DFT results

formula	space group	system	functional	remark	result
Zr6AgSn	Pm-3, No. 200	-	PET-OMAD-S (machine-learned potential)	-	shear modulus (Hill average) 39.26 GPa; Young's modulus (Hill average) 104.2 GPa; elastic constant C11 184.6 GPa; elastic constant C12 58.21 GPa; elastic constant C44 28.26 GPa; Poisson's ratio (Hill average) 0.327
HgSiSe	P21/m, No. 11	-	PET-OMat-S (machine-learned potential)	doubtful: it relaxed to a cell whose proportions differ from the given one's by over 8%	shear modulus (Hill average) 7.85 GPa; Young's modulus (Hill average) 19.59 GPa; Poisson's ratio (Hill average) 0.248; longitudinal speed of sound in a polycrystal 1.884 km/s; transverse speed of sound in a polycrystal 1.090 km/s; elastic Debye temperature 121.9 K
Ni5InCu4Bi2	Cm	-	MACE-MPA-0 (machine-learned potential)	-	shear modulus (Hill average) 32.23 GPa; Young's modulus (Hill average) 88.13 GPa; Poisson's ratio (Hill average) 0.367; longitudinal speed of sound in a polycrystal 3.847 km/s; transverse speed of sound in a polycrystal 1.763 km/s; elastic Debye temperature 243.0 K
CsZn2I5	C2, No. 5	-	PET-OMat-S (machine-learned potential)	-	shear modulus (Hill average) 2.95 GPa; Young's modulus (Hill average) 7.47 GPa; Poisson's ratio (Hill average) 0.266; longitudinal speed of sound in a polycrystal 1.514 km/s; transverse speed of sound in a polycrystal 0.856 km/s; elastic Debye temperature 78.92 K
NbIrSi	F-43m, No. 216	using the NbIrGe cell parameters	PET-OMat-S (machine-learned potential)	-	shear modulus (Hill average) 85.40 GPa; Young's modulus (Hill average) 222.6 GPa; elastic constant C11 284.5 GPa; elastic constant C12 140.4 GPa; elastic constant C44 95.71 GPa; Poisson's ratio (Hill average) 0.303
LiRu3C	Pm-3m, No. 221	using the LiFe3C cell parameters	SevenNet-l3i5 (machine-learned potential)	-	shear modulus (Hill average) 156.4 GPa; Young's modulus (Hill average) 433.8 GPa; elastic constant C11 1166 GPa; elastic constant C12 376.5 GPa; elastic constant C44 74.44 GPa; Poisson's ratio (Hill average) 0.387
KIn3I4	Cmmm, No. 65	-	r2SCAN	-	shear modulus (Hill average) 5.85 GPa; Young's modulus (Hill average) 15.51 GPa; Poisson's ratio (Hill average) 0.326; longitudinal speed of sound in a polycrystal 2.299 km/s; transverse speed of sound in a polycrystal 1.169 km/s
Mg2AsSb3	Cmc21	-	SevenNet-l3i5 (machine-learned potential)	-	shear modulus (Hill average) 6.17 GPa; Young's modulus (Hill average) 17.48 GPa; Poisson's ratio (Hill average) 0.416; longitudinal speed of sound in a polycrystal 3.258 km/s; transverse speed of sound in a polycrystal 1.236 km/s; elastic Debye temperature 129.5 K
Hg2Zn5S4Se3	R3m, No. 160	-	PET-OMAD-S (machine-learned potential)	-	shear modulus (Hill average) 24.48 GPa; Young's modulus (Hill average) 65.03 GPa; elastic constant C11 92.29 GPa; elastic constant C12 47.04 GPa; elastic constant C13 42.35 GPa; elastic constant C33 123.7 GPa
PdFe2CoNi	P4mm	-	PET-OMat-S (machine-learned potential)	-	shear modulus (Hill average) 53.18 GPa; Young's modulus (Hill average) 144.0 GPa; elastic constant C11 206.2 GPa; elastic constant C12 121.6 GPa; elastic constant C13 157.9 GPa; elastic constant C33 194.3 GPa
Zr4AgIn3	P4/mmm, No. 123	-	SevenNet-0 (machine-learned potential)	-	shear modulus (Hill average) 23.10 GPa; Young's modulus (Hill average) 64.46 GPa; elastic constant C11 121.1 GPa; elastic constant C12 82.52 GPa; elastic constant C13 98.79 GPa; elastic constant C33 133.2 GPa
CuAlSSe	Pc	P1 order with 50% unlike pairs	SevenNet-l3i5+D3(BJ) (machine-learned potential)	-	shear modulus (Hill average) 27.29 GPa; Young's modulus (Hill average) 73.25 GPa; highest zone-centre vibration of the computed cell 429.1 cm⁻¹; energy relative to the I212121 order -2.662 meV/atom; Poisson's ratio (Hill average) 0.342; longitudinal speed of sound in a polycrystal 5.159 km/s
AuS	P21/c, No. 14	-	rev-vdW-DF2	-	shear modulus (Hill average) 19.10 GPa; Young's modulus (Hill average) 50.95 GPa; Poisson's ratio (Hill average) 0.334; longitudinal speed of sound in a polycrystal 2.867 km/s; transverse speed of sound in a polycrystal 1.432 km/s
CuCo3	P-6m2, No. 187	-	MACE-MPA-0 (machine-learned potential)	-	shear modulus (Hill average) 76.08 GPa; Young's modulus (Hill average) 199.4 GPa; elastic constant C11 296.5 GPa; elastic constant C12 149.3 GPa; elastic constant C13 88.65 GPa; elastic constant C33 333.5 GPa
Al4NP2As	Pmm2, No. 25	-	GFN1-xTB (tight binding)	-	shear modulus (Hill average) 32.68 GPa; Young's modulus (Hill average) 85.32 GPa; Poisson's ratio (Hill average) 0.306; Vickers hardness (empirical estimate) 4.934 GPa; longitudinal speed of sound in a polycrystal 6.406 km/s; transverse speed of sound in a polycrystal 3.390 km/s
InGa2AlSb4	P-42m, No. 111	-	HSE06	doubtful: the result may have an error that comes from the set-up or the analysis	shear modulus (Hill average) 31.40 GPa; Young's modulus (Hill average) 78.71 GPa; elastic constant C11 78.11 GPa; elastic constant C12 33.99 GPa; elastic constant C13 41.25 GPa; elastic constant C33 93.20 GPa
MgCdHg2Se4	R3m	-	PBEsol	-	shear modulus (Hill average) 14.45 GPa; Young's modulus (Hill average) 39.56 GPa; elastic constant C11 75.61 GPa; elastic constant C12 41.62 GPa; elastic constant C13 35.57 GPa; elastic constant C33 76.57 GPa
CoCu6Al7	P2/m, No. 10	-	PBEsol	doubtful	shear modulus (Hill average) 50.54 GPa; Young's modulus (Hill average) 135.3 GPa; Poisson's ratio (Hill average) 0.338; longitudinal speed of sound in a polycrystal 5.910 km/s; transverse speed of sound in a polycrystal 2.923 km/s; elastic Debye temperature 419.6 K
CaZnV2O7	C2, No. 5	-	PET-OMAD-S (machine-learned potential)	-	shear modulus (Hill average) 26.38 GPa; Young's modulus (Hill average) 71.98 GPa; Poisson's ratio (Hill average) 0.364; longitudinal speed of sound in a polycrystal 5.789 km/s; transverse speed of sound in a polycrystal 2.675 km/s; elastic Debye temperature 380.8 K
LaY5Sb6	C2/m	-	PET-OMat-S (machine-learned potential)	-	shear modulus (Hill average) 29.36 GPa; Young's modulus (Hill average) 74.65 GPa; Poisson's ratio (Hill average) 0.271; longitudinal speed of sound in a polycrystal 3.977 km/s; transverse speed of sound in a polycrystal 2.228 km/s; elastic Debye temperature 235.7 K
In2CuMnS4	Amm2, No. 38	-	MACE-MPA-0 (machine-learned potential)	-	shear modulus (Hill average) 14.20 GPa; Young's modulus (Hill average) 38.99 GPa; Poisson's ratio (Hill average) 0.373; longitudinal speed of sound in a polycrystal 4.053 km/s; transverse speed of sound in a polycrystal 1.823 km/s; elastic Debye temperature 214.8 K
ZrSe2	R-3m	-	r2SCAN+D3(BJ)	-	shear modulus (Hill average) 16.86 GPa; Young's modulus (Hill average) 43.24 GPa; elastic constant C11 115.0 GPa; elastic constant C12 24.39 GPa; elastic constant C13 9.42 GPa
CsNa2AsSe4	I-42m, No. 121	using the CsNa2SbSe4 cell parameters	PET-OMat-S (machine-learned potential)	-	shear modulus (Hill average) 6.32 GPa; Young's modulus (Hill average) 16.30 GPa; elastic constant C11 26.89 GPa; elastic constant C12 11.51 GPa; elastic constant C13 7.48 GPa; elastic constant C33 15.48 GPa
Ir3RuS8	R-3, No. 148	-	SevenNet-0 (machine-learned potential)	-	shear modulus (Hill average) 20.84 GPa; Young's modulus (Hill average) 59.53 GPa; elastic constant C11 177.6 GPa; elastic constant C12 127.3 GPa; elastic constant C13 123.5 GPa; elastic constant C33 151.2 GPa
NbNi3	R-3m, No. 166	-	SevenNet-0 (machine-learned potential)	-	shear modulus (Hill average) 49.13 GPa; Young's modulus (Hill average) 137.9 GPa; energy relative to the P21/m structure -8.58 meV/atom; Poisson's ratio (Hill average) 0.403; longitudinal speed of sound in a polycrystal 5.791 km/s; transverse speed of sound in a polycrystal 2.331 km/s
TiNbPtSi3	Amm2, No. 38	-	PET-OMat-S (machine-learned potential)	-	shear modulus (Hill average) 52.26 GPa; Young's modulus (Hill average) 139.5 GPa; Poisson's ratio (Hill average) 0.334; longitudinal speed of sound in a polycrystal 5.351 km/s; transverse speed of sound in a polycrystal 2.669 km/s; elastic Debye temperature 354.9 K
In2GaPBi2	I-4m2, No. 119	using the In2GaPSb2 cell parameters	MACE-MPA-0 (machine-learned potential)	-	shear modulus (Hill average) 13.00 GPa; Young's modulus (Hill average) 36.47 GPa; elastic constant C11 80.86 GPa; elastic constant C12 49.53 GPa; elastic constant C13 58.56 GPa; elastic constant C33 69.85 GPa
Al5SeP4	R-3m, No. 166	-	PET-MAD-S 1.6 (machine-learned potential)	-	shear modulus (Hill average) 58.37 GPa; Young's modulus (Hill average) 146.6 GPa; elastic constant C11 187.5 GPa; elastic constant C12 61.16 GPa; elastic constant C13 53.59 GPa; elastic constant C33 187.6 GPa
In6GaP6Sb	R3m, No. 160	-	PET-OMAD-S (machine-learned potential)	-	shear modulus (Hill average) 28.26 GPa; Young's modulus (Hill average) 73.22 GPa; elastic constant C11 99.53 GPa; elastic constant C12 40.94 GPa; elastic constant C13 34.72 GPa; elastic constant C33 118.3 GPa
Al4GeO4	Cmc21, No. 36	-	SevenNet-l3i5 (machine-learned potential)	-	shear modulus (Hill average) 21.86 GPa; Young's modulus (Hill average) 60.60 GPa; Poisson's ratio (Hill average) 0.386; longitudinal speed of sound in a polycrystal 6.480 km/s; transverse speed of sound in a polycrystal 2.792 km/s; elastic Debye temperature 372.0 K
CdSn2Se2Te	I4/mmm, No. 139	-	PET-OMat-S (machine-learned potential)	-	shear modulus (Hill average) 16.83 GPa; Young's modulus (Hill average) 44.84 GPa; Poisson's ratio (Hill average) 0.332; longitudinal speed of sound in a polycrystal 3.279 km/s; transverse speed of sound in a polycrystal 1.645 km/s; elastic Debye temperature 180.3 K
KLaCl4	P4/mmm, No. 123	using the KLaBr4 cell parameters	PBEsol	-	shear modulus (Hill average) 9.11 GPa; Young's modulus (Hill average) 22.22 GPa; elastic constant C11 37.38 GPa; elastic constant C12 15.98 GPa; elastic constant C13 0.68 GPa